Simulation summary

I₇PoTa₃ [P3m1]; r²SCAN+rVV10; electron effective mass in the ab plane 2.3 m_e; me*[001] 0.60 m_e
ClO₄PbRe [Pmn2₁]; r²SCAN; effective mass of electrons along the crystallographic a axis 3.1 m_e; me*[001] 5.2 m_e; me*[010] 7.2 m_e
C14H8S4 [Cc]; r²SCAN+rVV10; me*[010] 2.0 m_e; effective mass of electrons along the crystallographic a axis 12 m_e
GeTeSe [P1]; r²SCAN+rVV10; effective mass of electrons at an angle of 2° to the crystallographic a axis 0.23 m_e; electron effective mass me* at 10° to [01−1] 0.62 m_e; electron effective mass me* at 14° to [1−1−1] 1.3 m_e
Li5GaO4 [Pmmn]; r²SCAN; me*[010] 0.52 m_e; effective mass of electrons along the crystallographic a axis 0.56 m_e; me*[001] 0.58 m_e
C₁₀H₂N₄O₈Pb₃ [C2/c]; r²SCAN+rVV10; effective mass of conduction electrons along a direction inclined 19° to the reciprocal lattice vector a* 1.9 m_e; me*[010] 3.7 m_e; effective mass of electrons at an angle of 19° to the crystallographic c axis 11 m_e
CoGaLa₃S₇ [P6₃]; r²SCAN; me*[001] 2.9 m_e
AsF₆NiRb [P3]; r²SCAN+U; electron effective mass in the ab plane 14 m_e; me*[001] 21 m_e
Li3PrPm2Se6 [C2/m]; r²SCAN; effective mass of electrons along the crystallographic a axis 0.42 m_e; me*[010] 0.42 m_e; effective electron mass along c* 0.50 m_e
AsH₆NO₄ [I-42d]; r²SCAN; electron effective mass in the ab plane 0.51 m_e; me*[001] 0.61 m_e
Rb2SnAs2 [Ibam]; r²SCAN+rVV10; me*[001] 0.19 m_e; effective mass of electrons along the crystallographic a axis 0.28 m_e; me*[010] 0.29 m_e
BaNi₄O₈ [R-3m]; r²SCAN+U; electron effective mass in the ab plane 2.1 m_e; me*[001] 46 m_e